DFT results

| formula | space group | theory | valence-band spin splitting Δv [meV] | α (VB spin splitting) [eV Å] | SOC-induced conduction-band spin splitting [meV] | k-linear conduction-band spin-splitting coefficient [eV Å] |
|---|---|---|---|---|---|---|
| BaGeS₂ | P2₁/c, no. 14 | r2SCAN+SOC | 0.00 | 0.00 | 0.00 | 0.00 |